{"formula": "tetragonal S2 Se2 Sn1 Zr1", "sg": "P-4", "case": "biaxially strained by +2.4% in the (110) plane", "xc": "SevenNet-0 (machine-learned potential)", "average volume per atom [Å3/atom]": 33.8}
{"formula": "Fe2Au6Ni", "sg": "C2/m", "xc": "mBEEF", "net magnetization [μ_B/atom]": 0.84}
{"formula": "monoclinic Bi2 Cl1 S4 Y1", "sg": "C2/m", "xc": "PBEsol", "minimum optical phonon frequency ω_min at the Γ point (imaginary modes negative) [1/cm]": 37.46}
{"formula": "triclinic C8 Co1 Fe1 Mg6", "sg": "P-1", "xc": "PET-OMat-S (machine-learned potential)", "E_form [eV atom⁻¹]": 0.19}
{"formula": "tetragonal Ag2 Al1 Ti3", "sg": "P4/mmm", "xc": "LDA (VWN)", "density of states within about 0.2 eV of the Fermi energy [states/eV per atom]": 1.151}
{"formula": "Mg3Pd4Hg2", "sg": "P-3m1", "xc": "PET-MAD-S 1.6 (machine-learned potential)", "average volume per atom [Å3/atom]": 16.8}
{"formula": "NbWS2Se2", "sg": "Pm", "xc": "rev-vdW-DF2", "average volume per atom [Å3/atom]": 19.9}
{"formula": "trigonal Pt2 S1 Se5 Zr1", "sg": "P3m1", "case": "using the VPt2SSe5 cell parameters", "xc": "r2SCAN+D3(BJ)", "density of states within about 0.2 eV of the Fermi energy [states/eV per atom]": 0.130}
{"formula": "rhombohedral Pt2 S3 Se3 Ti1", "sg": "R3", "xc": "rev-vdW-DF2", "orientationally averaged effective hole mass (harmonic average) [m_e]": 0.952}
{"formula": "monoclinic ordered Hf0.5Zr0.5GeO4", "sg": "Pm", "xc": "r2SCAN", "orientationally averaged effective hole mass (harmonic average) [m_e]": 2.369}
{"formula": "MoP2", "sg": "C2/m", "xc": "r2SCAN+SOC", "average volume per atom [Å3/atom]": 14.6}
{"formula": "tetragonal ordered Ga0.2Al0.8Sb0.4As0.6", "sg": "I-4m2", "xc": "WC", "remark": "doubtful: it includes the strain energy of another functional's geometry", "E_form [eV atom⁻¹]": -0.30}